Simulation summary

In2SeS (R3m), sheet, 4 layers; r²SCAN+D3(BJ) (remark: doubtful); valence band maximum below the vacuum level 6.09 eV
α-H₂Mg (P4₂/mnm, #136), (001) facet, 9.0 Å film; PBEsol+D3(BJ); valence band maximum below the vacuum level 5.39 eV